First-principles data

Calculations on BiInS (C2/m, monoclinic) with r2SCAN shifted to the HSE06 gap with spin–orbit coupling yield a calculated offset of the absorption onset above the band gap of 0.11 eV, a direct absorption onset at α = 10 μm⁻¹ of 1.49 eV, an α at 589 nm (direct transitions only) of 19 per μm and an ideal solar cell efficiency η (thickness L = 0.5 μm, direct absorption) of 13.8 %.
Calculations on AgCoF4 (C2/m, monoclinic) with r2SCAN+U shifted to the HSE06 gap yield a calculated offset of the absorption onset above the band gap of 0.01 eV, a direct absorption onset at α = 10 μm⁻¹ of 2.27 eV, an α at 589 nm (direct transitions only) of 0.00 per μm and an ideal solar cell efficiency η (thickness L = 0.5 μm, direct absorption) of 18.4 %.